Computed values

RPBE//rev-vdW-DF2 predicts that the NCO adsorbate on Cu(111) (remark: the same calculation in rev-vdW-DF2 missed its lab check) has a ΔE$_{form}$ (ref. NH$_3$(g), CH$_4$(g), H$_2$O(g), H$_2$(g)) of 2.84 eV.

rev-vdW-DF2 predicts that SiCl$_2$N(C(CH$_3$)(NCH(CH$_3$)$_2$))(CH(CH$_3$)$_2$)(ad) on the (110) face of CoSi$_2$ ending in a mixed Co–Si layer (remark: this method missed its lab check) has a formation energy relative to CH$_4$(g), NH$_3$(g), SiH$_4$(g), HCl(g) and H$_2$(g) of 3.05 eV.

r2SCAN+rVV10//rev-vdW-DF2 gives atomic H on CO-precovered Ru(0001) (3.9 CO/nm²) (1.02 nm² of surface per periodic cell) (remark: the same calculation in rev-vdW-DF2 missed its lab check on clean surfaces) a formation energy E$_f$ with respect to gaseous H$_2$ of -0.68 eV and a ΔΔE_ads vs. clean surface (positive = weaker binding) of 0.05 eV.

HISS predicts that a substitutional fluorine impurity (F_O) in amorphous InGaZnO$_4$ prepared by melt quenching at 270 K/ps (averaged over sites, E$_F$ = CBM, ½F$_2$ and ½O$_2$ references) (remark: a learned potential made the glass; not checked against measurements) has a charged-state formation energy (q = +1) of -0.34 eV.

RPBE//rev-vdW-DF2 predicts that atomic O adsorbed on Al/Ni-terminated NiAl(110) precovered with 4.3 CO per nm² (0.94 nm² of surface per periodic cell) (remark: the same calculation in rev-vdW-DF2 missed its lab check on clean surfaces) has an E$_f$ (vs. H$_2$O(g), H$_2$(g)) of -0.65 eV and a ΔΔE_ads vs. clean surface (positive = weaker binding) of -0.30 eV.

HSE06 gives a substitutional nitrogen impurity (N_O) in amorphous In-Ga-Zn-O of composition In:Ga:Zn = 5:1:6 (oxygen position formerly bound to four zinc atoms at 1.91, 1.93, 1.94 and 1.98 Å, Fermi level at the bottom of the conduction band, relative to half a molecule each of N$_2$ and O$_2$) (remark: a learned potential made the glass; not checked against measurements, and a related check on crystals missed; a single hole may be bound too weakly; one site in one model) a charged-state formation energy (q = 0) of 5.05 eV.

HISS predicts that self-trapped holes (a peroxide at charge +2) in amorphous In-Ga oxide (In:Ga = 3:1) (on atoms within a few Å of an O site at the top of the valence band, originally bonded to In at 2.03 Å, In at 2.05 Å, In at 2.21 Å, Fermi level at the conduction band minimum, against the perfect film) (remark: a learned potential made the glass; not checked against measurements, and a related check on crystals missed; one site in one model) has a charged-state formation energy (q = +2) of 3.31 eV.

HSE06 gives hydrogen interstitial (H_i) in a-In-Ga-Zn-O with In:Ga:Zn = 1:3:2 (O of the OH group coordinated to 1 In + 1 Ga, avg. of 5 sites, ε$_F$ at CBM, vs. 1/2 H$_2$) (remark: a learned potential made the glass; not checked against measurements) a charged-state formation energy (q = +1) of -0.40 eV.